ordered Mg0.2Zn0.8O in I-4m2 (at 5 GPa) was studied in PET-OMat-S+D3(BJ) (machine-learned potential), where its volume equals 11.7 Å³/atom.